H interstitial in amorphous InGaZnO4 (cooling rate 3 K/ps), charge state -1, OH group bound to Ga (1.92 Å) and In (2.18 Å) through O, H···O distance to the next O 2.08 Å / DFT-r2SCAN (remark: a learned potential made the glass; this method's wavenumbers just missed their lab check) / harmonic O-H stretching frequency: 3613 1/cm / O–H bond length: 0.971 Å / Bader net charge on hydrogen: 0.59 e
interstitial H in amorphous In-Ga-Zn oxide (In:Ga:Zn = 2:2:1), charge +1, as a hydroxyl whose O is bonded to In at 2.32 Å, In at 2.34 Å, In at 2.35 Å, with the next O 1.8 Å from H / DFT-r2SCAN (remark: a learned potential made the glass; this method's wavenumbers just missed their lab check) / harmonic O-H stretching frequency: 3253 1/cm / O–H bond length: 0.990 Å / Bader net charge on hydrogen: 0.61 e
H at an interstitial site in amorphous In-Zn oxide (In:Zn = 5:1 at. ratio), charge -1 (hydroxyl), O–In bond lengths 2.10, 2.23 and 2.30 Å, H to next O 2.25 Å / DFT-r2SCAN (remark: a learned potential made the glass; this method's wavenumbers just missed their lab check) / harmonic O-H stretching frequency: 3581 1/cm / O–H bond length: 0.974 Å / Bader net charge on hydrogen: 0.58 e
interstitial H in amorphous In-Ga-Zn-O with an In:Ga:Zn atomic ratio of 10:1:1, charge -1, hydroxyl O bonded to In at 2.08 and 2.12 Å, next O at 1.61 Å from H / DFT-r2SCAN (remark: a learned potential made the glass; this method's wavenumbers just missed their lab check) / harmonic O-H stretching frequency: 2830 1/cm / O–H bond length: 1.008 Å / Bader net charge on hydrogen: 0.62 e
H at an interstitial site in amorphous In-Zn oxide (In:Zn = 2:1 at. ratio), charge -1, H bonded to an O whose neighbours are Zn at 2.00 Å, Zn at 2.08 Å, In at 2.30 Å, next O at 1.94 Å from the H / DFT-r2SCAN (remark: a learned potential made the glass; this method's wavenumbers just missed their lab check) / harmonic O-H stretching frequency: 3499 1/cm / O–H bond length: 0.976 Å / Bader net charge on hydrogen: 0.57 e
interstitial H in amorphous In-Zn oxide (In:Zn = 1:1), charge +1, as a hydroxyl whose O is bonded to Zn at 2.13 Å, In at 2.19 Å, In at 2.20 Å, with the next O 1.57 Å from H / DFT-r2SCAN (remark: a learned potential made the glass; this method's wavenumbers just missed their lab check) / harmonic O-H stretching frequency: 2802 1/cm / O–H bond length: 1.010 Å / Bader net charge on hydrogen: 0.62 e
interstitial H in amorphous In-Ga-Zn-O with an In:Ga:Zn atomic ratio of 1:3:6, charge -1, hydroxyl O bonded to Ga at 1.98 Å and Zn at 2.07 and 2.10 Å, next O at 2.09 Å from H / DFT-r2SCAN (remark: a learned potential made the glass; this method's wavenumbers just missed their lab check) / harmonic O-H stretching frequency: 3582 1/cm / O–H bond length: 0.975 Å / Bader net charge on hydrogen: 0.60 e
interstitial H in amorphous Ga2O3, charge +1, as a hydroxyl whose O is bonded to Ga at 1.89 Å, Ga at 1.97 Å, with the next O 1.83 Å from H / DFT-r2SCAN (remark: a learned potential made the glass; this method's wavenumbers just missed their lab check) / harmonic O-H stretching frequency: 3453 1/cm / O–H bond length: 0.979 Å / Bader net charge on hydrogen: 0.62 e
H_i in a-In2O3, charge +1, hydroxyl O bonded to In at 2.27 and 2.33 Å, next O at 2.22 Å from H / DFT-r2SCAN (remark: a learned potential made the glass; this method's wavenumbers just missed their lab check) / harmonic O-H stretching frequency: 3534 1/cm / O–H bond length: 0.978 Å / Bader net charge on hydrogen: 0.58 e
interstitial H in amorphous In-Ga-Zn oxide (In:Ga:Zn = 2:1:2), charge -1, as a hydroxyl whose O is bonded to Zn at 1.91 Å, Zn at 2.03 Å, In at 2.28 Å, with the next O 1.59 Å from H / DFT-r2SCAN (remark: a learned potential made the glass; this method's wavenumbers just missed their lab check) / harmonic O-H stretching frequency: 2716 1/cm / O–H bond length: 1.017 Å / Bader net charge on hydrogen: 0.63 e
interstitial H in amorphous In-Ga-Zn-O with an In:Ga:Zn atomic ratio of 1:1:4, charge +1, H bonded to an O whose neighbours are Zn at 2.01 Å, Zn at 2.09 Å, In at 2.21 Å, next O at 2.07 Å from the H / DFT-r2SCAN (remark: a learned potential made the glass; this method's wavenumbers just missed their lab check) / harmonic O-H stretching frequency: 3584 1/cm / O–H bond length: 0.974 Å / Bader net charge on hydrogen: 0.59 e
H at an interstitial site in amorphous Ga-Zn oxide (Ga:Zn = 1:5 at. ratio), charge +1 (hydroxyl), O–Zn bond lengths 2.02, 2.06 and 2.06 Å, H to next O 2.21 Å / DFT-r2SCAN (remark: a learned potential made the glass; this method's wavenumbers just missed their lab check) / harmonic O-H stretching frequency: 3567 1/cm / O–H bond length: 0.975 Å / Bader net charge on hydrogen: 0.58 e
interstitial H in amorphous In-Ga-Zn-O with an In:Ga:Zn atomic ratio of 1:1:2, charge -1 (hydroxyl), O–Zn bond lengths 2.00, 2.03 and 2.11 Å, H to next O 1.67 Å / DFT-r2SCAN (remark: a learned potential made the glass; this method's wavenumbers just missed their lab check) / harmonic O-H stretching frequency: 3268 1/cm / O–H bond length: 0.986 Å / Bader net charge on hydrogen: 0.61 e
H at an interstitial site in amorphous In-Ga oxide (In:Ga = 1:1 at. ratio), charge state -1, OH group bound to Ga (1.94 Å) and In (2.15 Å) through O, H···O distance to the next O 2.25 Å / DFT-r2SCAN (remark: a learned potential made the glass; this method's wavenumbers just missed their lab check) / harmonic O-H stretching frequency: 3660 1/cm / O–H bond length: 0.970 Å / Bader net charge on hydrogen: 0.59 e
interstitial H in amorphous In-Ga-Zn-O with an In:Ga:Zn atomic ratio of 3:2:1, charge state -1, OH group bound to Ga (1.96 Å) and In (2.17 Å) through O, H···O distance to the next O 2.18 Å / DFT-r2SCAN (remark: a learned potential made the glass; this method's wavenumbers just missed their lab check) / harmonic O-H stretching frequency: 3620 1/cm / O–H bond length: 0.973 Å / Bader net charge on hydrogen: 0.59 e
H at an interstitial site in amorphous Ga-Zn oxide (Ga:Zn = 1:1 at. ratio), charge state +1, OH group bound to Ga (1.85 Å) and Zn (1.97 Å) through O, H···O distance to the next O 1.83 Å / DFT-r2SCAN (remark: a learned potential made the glass; this method's wavenumbers just missed their lab check) / harmonic O-H stretching frequency: 3331 1/cm / O–H bond length: 0.984 Å / Bader net charge on hydrogen: 0.63 e
interstitial H in amorphous In-Ga-Zn-O with an In:Ga:Zn atomic ratio of 5:1:6, charge +1, hydroxyl O bonded to Zn at 2.05 Å and In at 2.18 and 2.22 Å, next O at 1.52 Å from H / DFT-r2SCAN (remark: a learned potential made the glass; this method's wavenumbers just missed their lab check) / harmonic O-H stretching frequency: 2604 1/cm / O–H bond length: 1.020 Å / Bader net charge on hydrogen: 0.60 e
interstitial H in amorphous In-Ga-Zn-O with an In:Ga:Zn atomic ratio of 2:3:1, charge state -1, OH group bound to Ga (1.83 Å) and In (2.15 Å) through O, H···O distance to the next O 1.41 Å / DFT-r2SCAN (remark: a learned potential made the glass; this method's wavenumbers just missed their lab check) / harmonic O-H stretching frequency: 2249 1/cm / O–H bond length: 1.043 Å / Bader net charge on hydrogen: 0.65 e
interstitial H in amorphous In-Ga-Zn oxide (In:Ga:Zn = 3:1:2), charge +1, as a hydroxyl whose O is bonded to Zn at 2.00 Å, In at 2.21 Å, In at 2.27 Å, with the next O 2.1 Å from H / DFT-r2SCAN (remark: a learned potential made the glass; this method's wavenumbers just missed their lab check) / harmonic O-H stretching frequency: 3617 1/cm / O–H bond length: 0.971 Å / Bader net charge on hydrogen: 0.58 e
interstitial H in amorphous Ga-Zn oxide (Ga:Zn = 2:1), charge +1, as a hydroxyl whose O is bonded to Ga at 1.91 Å, Zn at 1.94 Å, with the next O 1.93 Å from H / DFT-r2SCAN (remark: a learned potential made the glass; this method's wavenumbers just missed their lab check) / harmonic O-H stretching frequency: 3541 1/cm / O–H bond length: 0.975 Å / Bader net charge on hydrogen: 0.60 e
interstitial H in amorphous In-Ga-Zn-O with an In:Ga:Zn atomic ratio of 5:1:3, charge state -1, OH group bound to Zn (1.98 Å) and In (2.23 Å) through O, H···O distance to the next O 2.0 Å / DFT-r2SCAN (remark: a learned potential made the glass; this method's wavenumbers just missed their lab check) / harmonic O-H stretching frequency: 3437 1/cm / O–H bond length: 0.980 Å / Bader net charge on hydrogen: 0.58 e
H at an interstitial site in amorphous Sn-Zn oxide (Sn:Zn = 1:2 at. ratio), charge +1, H bonded to an O whose neighbours are Zn at 2.04 Å, Zn at 2.06 Å, Sn at 2.29 Å, next O at 2.22 Å from the H / DFT-r2SCAN (remark: a learned potential made the glass; this method's wavenumbers just missed their lab check) / harmonic O-H stretching frequency: 3560 1/cm / O–H bond length: 0.977 Å / Bader net charge on hydrogen: 0.59 e
interstitial H in amorphous In-Ga-Zn-O with an In:Ga:Zn atomic ratio of 2:1:3, charge +1, H bonded to an O whose neighbours are Zn at 1.89 Å, Zn at 2.04 Å, In at 2.30 Å, next O at 1.98 Å from the H / DFT-r2SCAN (remark: a learned potential made the glass; this method's wavenumbers just missed their lab check) / harmonic O-H stretching frequency: 3645 1/cm / O–H bond length: 0.970 Å / Bader net charge on hydrogen: 0.58 e
H at an interstitial site in amorphous Ga-Zn oxide (Ga:Zn = 5:1 at. ratio), charge -1, hydroxyl O bonded to Ga at 1.92 and 2.17 Å, next O at 1.9 Å from H / DFT-r2SCAN (remark: a learned potential made the glass; this method's wavenumbers just missed their lab check) / harmonic O-H stretching frequency: 3633 1/cm / O–H bond length: 0.970 Å / Bader net charge on hydrogen: 0.59 e
H at an interstitial site in amorphous In-Zn oxide (In:Zn = 1:3 at. ratio), charge -1 (hydroxyl), O–In bond lengths 2.25, 2.27 and 2.34 Å, H to next O 1.82 Å / DFT-r2SCAN (remark: a learned potential made the glass; this method's wavenumbers just missed their lab check) / harmonic O-H stretching frequency: 3165 1/cm / O–H bond length: 0.994 Å / Bader net charge on hydrogen: 0.61 e
H at an interstitial site in amorphous In-Zn oxide (In:Zn = 1:5 at. ratio), charge -1 (hydroxyl), O–Zn bond lengths 1.98, 2.02 and 2.34 Å, H to next O 1.6 Å / DFT-r2SCAN (remark: a learned potential made the glass; this method's wavenumbers just missed their lab check) / harmonic O-H stretching frequency: 2952 1/cm / O–H bond length: 1.002 Å / Bader net charge on hydrogen: 0.62 e